DFT results

LaAuAl (P-62m) | vdW-DF-cx | average DOS within approximately ±0.2 eV of the Fermi level: 0.510 states/eV per atom